The (110) surface of V2ZnAl in P4/mmm (5.5 Å film) was studied in DFT-PBE, where its near-Fermi-level density of states (DOS, window half-width ≈ 0.2 eV) equals 1.114 states/eV per atom.

Within DFT-PBEsol, MoP4 in C2/c is found to have a near-Fermi-level density of states (DOS, window half-width ≈ 0.2 eV) of 0.086 states/eV per atom.

A two-dimensional structure of Sc2SeTe2 in R-3m (2-layer stack) was studied in DFT (LDA), where its near-Fermi-level density of states (DOS, window half-width ≈ 0.2 eV) equals 0.120 states/eV per atom.

Within RPBE, the As2Mo(100) surface in I4/mmm (8.4 Å slab) is found to have a near-Fermi-level density of states (DOS, window half-width ≈ 0.2 eV) of 0.770 states/eV per atom.